compound, space group, system, theory, remark, result
ScTaIr₂ intermetallic, Cmmm, -, PBEsol, -, DOS near EF (about ±0.2 eV) 0.739 states/eV per atom; mean Fermi speed 4.441 10⁵ m/s; Voigt–Reuss–Hill shear modulus 83.44 GPa; Hill-averaged Young's modulus 224.0 GPa; free-carrier plasma energy averaged over all directions 5.515 eV; orientationally averaged ρλ figure of merit 8.705 10⁻¹⁶ Ω m²
TiMoSe₃Te, P3m1, -, TM, -, DOS near EF (about ±0.2 eV) 0.348 states/eV per atom
MgRh5, P-62m, +1% biaxial strain in the (0001) plane, LDA, -, DOS near EF (about ±0.2 eV) 1.267 states/eV per atom
SrPd₂In₅ intermetallic, C2/m, at the lattice parameters of SrCu₂In₅, HSE03, -, DOS near EF (about ±0.2 eV) 0.285 states/eV per atom
Fr₂WOCl₅, I4mm, -, HSE06, "doubtful: the average over energy may be far from the value at the Fermi level itself, and can even change the other way", DOS near EF (about ±0.2 eV) 0.510 states/eV per atom
Ag₄Zn₂Ga intermetallic, Cmmm, -, HSE03, -, DOS near EF (about ±0.2 eV) 0.232 states/eV per atom
MnFe3, Pm-3m, -, PBEsol, doubtful, DOS near EF (about ±0.2 eV) 0.936 states/eV per atom; mean Fermi speed 3.061 10⁵ m/s; near-EF spin polarization -36.53 %; Voigt–Reuss–Hill shear modulus 155.2 GPa; Hill-averaged Young's modulus 376.3 GPa; C11 333.0 GPa
AgGaZn5, P4/mmm, -, r²SCAN, doubtful, DOS near EF (about ±0.2 eV) 0.286 states/eV per atom
rubidium potassium mercury phosphide (RbKHgP), P6₃mc, at the lattice parameters of RbKNaP, PBEsol, -, DOS near EF (about ±0.2 eV) 0.690 states/eV per atom
Ru2Al3, I4/mmm, -1% uniaxial strain along [100], r²SCAN-L, -, DOS near EF (about ±0.2 eV) 0.271 states/eV per atom; strain energy 1.199 meV/atom; longitudinal stress in uniaxial tension (+) or compression (−) -2.567 GPa
SrMgZnAl₂ intermetallic, Imm2, -, MS0, -, DOS near EF (about ±0.2 eV) 0.370 states/eV per atom
Ir₂CuZn intermetallic, P4mm, "+1.5% [100] uniaxial strain, lateral dimensions fixed", vdW-DF2, -, DOS near EF (about ±0.2 eV) 0.932 states/eV per atom; mean Fermi speed 3.012 10⁵ m/s; strain energy 2.754 meV/atom; longitudinal stress in uniaxial tension (+) or compression (−) 3.700 GPa
VPt intermetallic, P4/mmm, under biaxial strain of +1% in the (001) plane, HSE12s+SOC, -, DOS near EF (about ±0.2 eV) 0.449 states/eV per atom; mean Fermi speed 6.532 10⁵ m/s; strain energy 4.425 meV/atom; average in-plane stress (tensile positive) 5.191 GPa
TiWGe₂Si₂, F222, -, LDA (VWN), -, DOS near EF (about ±0.2 eV) 0.391 states/eV per atom
LuTiAl6, P-6m2, -, optB86b-vdW, -, DOS near EF (about ±0.2 eV) 0.506 states/eV per atom
TaNiGa, P-62m, -, SCAN, -, DOS near EF (about ±0.2 eV) 0.409 states/eV per atom
ZrRu₄Ga₃ intermetallic, P4/mmm, -, TM, -, DOS near EF (about ±0.2 eV) 0.775 states/eV per atom
Y₄CSeS₂, P2/m, -, PBEsol, -, DOS near EF (about ±0.2 eV) 0.282 states/eV per atom; Voigt–Reuss–Hill shear modulus 65.62 GPa; Hill-averaged Young's modulus 161.5 GPa; Poisson's ratio (Voigt–Reuss–Hill average) 0.231; vL (polycrystal) 5.966 km s⁻¹; transverse acoustic velocity vT in polycrystalline form 3.529 km s⁻¹
magnesium yttrium copper silicide (MgYCu₂Si₂), P3̄m1, -, SCAN, -, DOS near EF (about ±0.2 eV) 0.336 states/eV per atom
Sn₆SiC, P3m1, -, PBEsol, -, DOS near EF (about ±0.2 eV) 0.316 states/eV per atom; Voigt–Reuss–Hill shear modulus 21.10 GPa; Hill-averaged Young's modulus 55.69 GPa; C11 72.41 GPa; C12 40.10 GPa; C13 33.02 GPa
titanium platinum phosphide (TiPt₅P), P4/mmm, -, PBEsol, -, DOS near EF (about ±0.2 eV) 0.595 states/eV per atom; Voigt–Reuss–Hill shear modulus 74.77 GPa; Hill-averaged Young's modulus 203.9 GPa; C11 330.4 GPa; C12 234.6 GPa; C13 188.3 GPa
MoP, P-6m2, -3% biaxial strain in the (11-20) plane, HSE06, -, DOS near EF (about ±0.2 eV) 0.303 states/eV per atom; mean Fermi speed 7.566 10⁵ m/s; strain energy 43.95 meV/atom; average in-plane stress (tensile positive) -16.81 GPa
InZn₂ intermetallic, C2/m, -, PBEsol, -, DOS near EF (about ±0.2 eV) 0.287 states/eV per atom
NbRu intermetallic, Cmmm, -, PBEsol, -, DOS near EF (about ±0.2 eV) 1.037 states/eV per atom; mean Fermi speed 4.096 10⁵ m/s; free-carrier plasma energy averaged over all directions 6.168 eV; orientationally averaged ρλ figure of merit 6.386 10⁻¹⁶ Ω m²